Calculated properties

(2×1) Si(001) with H termination everywhere else, band of the symmetric Si-H stretch of SiH3 bonded to Si (one mode per cell) at the reacting site after the step Si2H6(g) → Si2H5* + H* (at the two atoms of one dimer (bare Si and bare Si)), 2.4 nm² supercell | rev-vdW-DF2 (remark: the product may have lower forms) | mean bond distance of the stretching bonds 1.497 Å
MoSi2 (I4/mmm), (112) surface, outer planes as cut: Si/Mo/Si/Si at depths of 0.0/0.6/1.3/2.0 Å, axes: 3.2 × 3.2 × 7.9 Å | RPBE//rev-vdW-DF2 (remark: not checked against measurements) | surface energy σ 2.24 J/m^2